We ran LDA on Sc2GeTe (P3m1) (P3m1 order with 38% unlike pairs) (remark: doubtful: it includes the strain energy of another functional's geometry) and found that its total energy with respect to the P63/mmc-ordered phase is 132.1 meV atom⁻¹.